Be₂CoNi in Fm-3m, No. 225, element: Ni, temperature: 1200, vacancies: 2
functional: PET-MAD, by classical dynamics
remark: an upper limit
log10 of the Ni tracer diffusion coefficient (or its upper bound) at 1200 K with 2% Ni vacancies, from MD with a universal interatomic potential: -7.82 cm²/s